DFT results

WMoSe4, sheet; PBE; CBM depth below vacuum: 3.71 eV
ScBiSb2Se6, sheet; WC (remark: doubtful); CBM depth below vacuum: 5.05 eV
ZrSSe, sheet, biaxial strain ε_∥ = +2%; PBEsol (remark: doubtful); CBM depth below vacuum: 5.18 eV
gallium selenide (GaSe), sheet, same cell size and shape as GaS; HSEsol; CBM depth below vacuum: 3.42 eV
platinum selenide (PtSe2), sheet; PBEsol; CBM depth below vacuum: 4.34 eV
ordered Sn0.5Ge0.5S, sheet, uniaxially strained in-plane by -1.5%, normal to a shortest lattice vector; PBE; CBM depth below vacuum: 3.76 eV
GeBiSbTe4, sheet; PBEsol (remark: doubtful); CBM depth below vacuum: 4.29 eV
W3Se5S, sheet, biaxial strain ε_∥ = +0.5%; revPBE (remark: doubtful); CBM depth below vacuum: 3.53 eV
SnSb2Se2Te2, sheet, uniaxial ε = +1.6% along the shortest lattice translation; RPBE (remark: doubtful); CBM depth below vacuum: 4.35 eV
WTeSe, sheet; r2SCAN; CBM depth below vacuum: 3.62 eV
HfZrO3Te, sheet, +2% uniaxial strain along a shortest lattice vector; HSE06@PBE (remark: doubtful); CBM depth below vacuum: 3.88 eV
Hf2Sn2TeS3Se4, sheet; PBEsol; CBM depth below vacuum: 5.78 eV
CaI2, sheet; HSE06@PBE; CBM depth below vacuum: 2.20 eV
tungsten sulfide (WS2), sheet, uniaxial ε = +1.5% along the shortest lattice translation; WC; CBM depth below vacuum: 3.93 eV
Bi3SbSe6, sheet, +2% in-plane uniaxial strain perpendicular to the shortest lattice vector, other dimensions fixed; PBE0@PBE (remark: doubtful); CBM depth below vacuum: 4.71 eV
gallium telluride (GaTe), sheet; r2SCAN; CBM depth below vacuum: 3.70 eV